First-principles data

According to r2SCAN, Eu2Mo4O15 [P-1] has a theoretical band gap of 0.41 eV.
According to r2SCAN, La4RhCu [P21/m] has a theoretical band gap of 0.00 eV.
According to HSE06, Ba2CeF8 [C2/m] has a theoretical band gap of 4.05 eV.
At the HSE06 level, C4H5N3O5 [P-1] shows a theoretical band gap of 3.61 eV.
At the r²SCAN+U level, NiGeTaO6 [P4_2nm] shows a theoretical band gap of 0.27 eV.
According to r2SCAN, MoFe4Cu [F-43m] has a theoretical band gap of 0.00 eV.
According to r²SCAN+rVV10, C9H20O4S2 [P-1] has a theoretical band gap of 6.15 eV.
According to HSE06, MgAs2Se4 [C2/m] has a theoretical band gap of 1.26 eV.
According to HSE06, Th(SeO3)2 [P2_1/c] has a theoretical band gap of 5.56 eV.
According to r2SCAN, Co10AlB3 [Fm-3m] has a theoretical band gap of 0.00 eV.
At the r2SCAN level, UCr4C4 [I4/m] shows a theoretical band gap of 0.00 eV.
At the HSE06 level, LiBiZnF6 [P-31c] shows a theoretical band gap of 6.03 eV.